short-circuited TiN(111)/Hf0.5Zr0.5O2(001)/TiN(111) capacitor with a polar Pca2_1 film and Ti-terminated electrodes, 8 cation planes thick, ordered alloy, rock-salt TiN strained to fit the film, abrupt single-domain model, polarization counted from cubic fluorite, with 1/2 O added and 1/2 H added for each outermost cation at its top interface, polarized toward the top interface, at the interface that the polarization points toward | r2SCAN+rVV10 (remark: not checked against measurements; the film reconstructed here) | areal density of contacts from the film's O to the electrode's Ti 34.1 per nm² | shortest length of contacts from the film's O to the electrode's Ti 2.07 Å | mean length of contacts from the film's O to the electrode's Ti 2.17 Å | areal density of contacts from the film's H to the electrode's Ti 1.3 per nm² | shortest length of contacts from the film's H to the electrode's Ti 2.12 Å | mean length of contacts from the film's H to the electrode's Ti 2.12 Å